First-principles data

| Formula | Space group | Case | Theory | Remark | Result |
|---|---|---|---|---|---|
| substitutional Re on the W site in amorphous Ta$_{40}$W$_{35}$Si$_{25}$ | - | site average | PBEsol on r²SCAN geometries | not checked against measurements; a learned potential made the glass; only 2 sites gave a value; sites were chosen for an easy hop of the host's atom | binding energy to a neighbouring W vacancy (positive if they attract) 0.06 eV; barrier to hop into a neighbouring W vacancy 1.52 eV; activation energy of the vacancy hop relative to W's own (barrier difference less binding) -0.03 eV |
| bare (110)-oriented RuAl surface | - | ordered monolayer of the amine C8H19N (R-NH2 → RNH2*, R = octyl), packing density 3.19 molecules/nm², 2 per supercell | optB88-vdW on rev-vdW-DF2 geometries | not checked against measurements; r2SCAN+rVV10's magnetism here may be an artefact | reaction energy per molecule (from the uncoated surface and the gas, negative if favourable) -1.94 eV |
| aqueous [Ta(C2O4)2(OH)2(H2O)]⁻ | - | pentagonal bipyramidal, singlet, ligand bound by 4 carboxyl O; ligand, in any protonation state: oxalate | ωB97M-V/SMD//B3LYP-D4 with no outer waters | - | HOMO energy -10.234 eV; LUMO energy (may be a diffuse state) 0.046 eV; continuum solvation energy -295.4 kJ/mol; dipole moment (about the center of mass) 17.55 D |
| amorphous InZnO_x (In/Zn = 2/1) | - | In atom (bonded to 6 O; 3.30 Å from the defect) at interstitial H (charge +1; as a hydroxyl; nearest metals In at 2.6 Å, In at 2.7 Å, In at 2.7 Å, Zn at 2.8 Å and In at 2.9 Å) | DFT-r2SCAN | such values missed their lab check, which had only other elements; a learned potential made the glass; includes a lasting rearrangement of the glass | quadrupole coupling C_Q of ¹¹⁵In 182 MHz; field-gradient asymmetry η 0.51 |
| the reaction NH3* → NH2* + H* on Mo(321) precovered with 9.0 CO per nm² | - | 1.11 nm² cell | r²SCAN+rVV10//rev-vdW-DF2 | the same calculation in rev-vdW-DF2 missed its lab check on clean surfaces' barriers; the layer has a lower arrangement that the search missed; the search may have missed a lower arrangement of the layer; any barrier to entering the layer is left out | energy of the transition state relative to the gas-phase reactant -0.29 eV |
| single S dopant replacing a host atom 2.2 Å under the Ti(0001) surface | - | - | rev-vdW-DF2 | this method missed its lab check on pure metals; magnetic, but relaxed without spin; a whole plane shifted sideways, so it may depend on the slab's size | substitution energy (S taken from gaseous H2S minus H2, Ti returned to solid Ti) -1.89 eV; segregation energy (from the like site 4.5 Å deep, negative if this site is favored) -0.30 eV |
| the gas-phase abstraction Cu(Me-amd) + NH2 → Cu(CH3NC(CH2)NCH3) + NH3 | - | Me-amd: N,N'-dimethylacetamidinate | r²SCAN-D4//ωB97X-D3(BJ) | the same calculation in ωB97M-V missed its lab check on activation energies; the saddle lies below the separated products | activation enthalpy at 298 K (from separated reactants, doublet path) -62.6 kJ/mol |
| diamond (C) | - | single vacancy next to a substitutional oxygen atom ($\mathrm{V_{C}}$–$\mathrm{O_{C}}$), N↑ − N↓ equivalent to 0 μB at q = +2 and 1 μB at q = +1 | DD-r²SCAN | may be a broken-symmetry spin state; such values missed their lab check | vertical emission energy if radiative (electron capture at charge +2) 5.27 eV; vertical photoionization energy (electron release from charge +1) 5.52 eV; vertical emission energy if radiative (hole capture at charge +1) 0.07 eV; vertical photoionization energy (hole release from charge +2) 0.32 eV |
| CuAl$_2$ | I4/mcm, No. 140 | cobalt diffusion by exchange with a vacancy, initial Co substitution on the Al sublattice with an Al vacancy, most stable pair places Co on a Cu site, chemical-potential bounds set by the pure elements or zero vacancy formation energy, no other compounds considered | PBEsol on r²SCAN geometries | the same calculation in r2SCAN missed its lab check; diffusion in real samples may be far faster | activation energy of diffusion with equilibrium vacancies (Cu-rich) 1.96 eV; activation energy of diffusion with equilibrium vacancies (Al-rich) 2.22 eV |
| amorphous mixed oxide of indium, gallium and zinc in the atomic proportions 1:2:1 | - | O atom (bonded to 1 In, 1 Ga and 1 Zn at 1.81 to 2.11 Å) (the lower in coupling of 2 such), quenched structure 7, no defects | HSE06 on r²SCAN geometries | such values missed their lab check; a learned potential made the glass | quadrupole coupling C_Q of ¹⁷O -3.79 MHz |
| Ta | Im-3m | Ti on Ta's site next to a vacancy of Ta, in the lowest form on its migration path | DFT-PBEsol | a rival form or path lies close; this method missed its lab check | relaxation volume -8.8 Å³ |
| corundum (Al$_2$O$_3$) | - | chlorine-on-oxygen substitution next to a carbon-on-aluminum substitution ($\mathrm{Cl_{O}}$–$\mathrm{C_{Al}}$), charge 0, atom: O with 1 C at 1.39 Å and 2 Al at 1.88 to 2.15 Å, 1.4 Å from the defect | PBEsol ΔSCF on r²SCAN geometries | such values missed their lab check | core-level O 1s binding-energy shift (relative to the perfect crystal) 1.32 eV |
| c-BN | - | carbon-on-nitrogen substitution ($\mathrm{C_{N}}$), N↑ − N↓ equivalent to 1 μB at q = 0 and 0 μB at q = -1 | HISS | this method missed its lab check | transition level above valence band (0/-1) 1.35 eV; transition level below conduction band (0/-1) 5.30 eV |
| aqueous cleavage of the Si-O bond of Si(OH)2-O in the ring Si(OH)2O(SiH2O) (a cluster model of strained SiO2) by two HF | - | 3 more waters included explicitly, 1 mol dm⁻³ etchant with its components already associated, proceeds associatively | r²SCAN-D4/SMD//B3LYP-D4 | this method missed its lab check | Gibbs energy of the reactant complex relative to the separated reactants (25 °C) 11.8 kJ/mol; Gibbs energy of the first transition state relative to the separated reactants (Si-F forms and 4 H transfers, 25 °C) 25.5 kJ/mol; Gibbs energy of the intermediate relative to the separated reactants (adduct, 25 °C) -16.7 kJ/mol; Gibbs energy of the product complex relative to the separated reactants (25 °C) -103.7 kJ/mol |
| hydroxylated monoclinic HfO$_2$ (001) with a bridging OH density of 7.6 nm⁻² | - | reaction O-Zr(NMe2)3* + H2O → O-Zr(NMe2)2(OH)* + HNMe2 (co-reactant's ligand exchange; following O-H* + Zr(NMe2)4 → O-Zr(NMe2)3* + HNMe2; the grafted Zr is bonded to two O and one OH of the surface), cell area 1.06 nm² | HSE06-D3(BJ)//r²SCAN+rVV10 | - | theoretical gap of the thin slab with its surface states (before the step) 4.03 eV; highest occupied level of the slab (before the step, relative to vacuum) -5.47 eV; lowest unoccupied level of the slab (before the step, relative to vacuum) -1.44 eV; theoretical gap of the thin slab with its surface states (at the transition state) 4.49 eV; theoretical gap of the thin slab with its surface states (after the step, with any gaseous product gone) 4.72 eV; highest occupied level of the slab (after the step, with any gaseous product gone, relative to vacuum) -5.88 eV |
| adsorbed iron cluster of 4 atoms on the clean W-terminated WC(0001) surface | - | lowest-energy structure found, unreacted with the surface | RPBE | the same calculation in r2SCAN+rVV10 missed its lab check | binding energy per atom against isolated adatoms (positive if bound) 0.20 eV; energy to detach one atom as an isolated adatom 0.32 eV; energy per atom relative to the bulk metal 0.36 eV; binding energy per atom against free atoms (positive if bound) 3.91 eV; energy to split into adsorbed clusters of 2 and 2 atoms 0.45 eV |
| gas-phase oxidative addition MoHCp(CO)2 + HI → MoH2CpI(CO)2 | - | - | PW6B95-D3(BJ)//ωB97X-D3(BJ) | the same calculation in ωB97M-V missed its lab check on transition metals' reaction enthalpies | reaction enthalpy at 298 K -157.5 kJ/mol |
| W on Si's site near the interface of Si4O5N2 on Si(001) | - | 1.4 Å into the amorphous Si4O5N2 from interface 2, at a site bonded to 1 N + 3 O | HISS | one site in one model; one charge is only metastable; includes a wider rearrangement of the stack; the same calculation in HSE06 missed its lab check | transition level above valence band of Si (+2/+1) -0.69 eV |
| unsupported 8-cation-layer Hf$_{0.5}$Zr$_{0.5}$O$_2$ (110) slab cleaved from the monoclinic P21/c phase | - | interleaved Hf and Zr planes, each face modified by 1 replacement(s) of one O with 2 Cl per 38 Å² cell | r²SCAN+rVV10 | not checked against measurements | spacing between cation layers 7 and 8 (counted from the face with the higher vacuum level) 1.447 Å |
| Ru | P63/mmc | cleavage through a sheet of Os on Ru sites in the (0001) plane, 3.95 Os per nm² or 1 per 4 primitive cells of the plane, neutral cell, cut between atomic planes 2.13 Å apart | r²SCAN+rVV10 on r²SCAN geometries | not checked against measurements | relaxed work of separation (both faces together) 6.63 J/m² |
| R3m InGaZnO$_4$ with 11.1% of the Zn atoms replaced by Pb (1.4×10²¹ cm⁻³) | - | crystalline, separate Ga and Zn layers, periodic dopants (q = 0), undoped r2SCAN cell, w/o SOC | LAK on r²SCAN geometries | not checked against measurements; one dopant per cell can't show mixed charge states | number of free carriers per dopant in the host's bands 0.00 |
| aqueous half-reaction [Cu(HO2)(H2O)5]²⁺ + e⁻ ⇌ [Cu(HO2)(H2O)4]⁺ + H2O | - | ligand, in any protonation state: peroxide | ωB97M-V/SMD//B3LYP-D4 with no outer waters and a literature proton hydration energy | this method missed its lab check; the method's mean absolute error on like measurements is 0.49 V; a ligand is largely a radical, so the oxidation state is only formal | standard reduction potential vs SHE 1.53 V |
| clean rutile SnO$_2$(110) slab | - | ordered monolayer of the sulfonic acid C4H10O3S (R-SO3H → RSO3* + H*, R = butyl, H* on a surface anion) | r²SCAN+rVV10 on rev-vdW-DF2 geometries | not checked against measurements; sensitive to the slab's thickness; a small difference, which magnifies errors; at one density or more, not every molecule is bonded to the surface | reaction energy per added molecule (on going from 3.11 to 4.66 per nm², negative if favourable) -1.4 eV |
| transition state of the gas-phase ligand metathesis of InF$_3$ with GeH$_4$ yielding InHF$_2$ and GeH$_3$F | - | on the singlet potential energy surface | ωB97X-D3(BJ) | - | Ge-F distance (forming bond) 2.04 Å; Ge-F Mayer bond order (forming bond) 0.40 |